compound & method & remark & zone-center transverse-optic mode frequency ω$_{TO}$ [1/cm] \\
\hline
orthorhombic perovskite neodymium gallate & r2SCAN+D3 & the highest polar mode's & 609 \\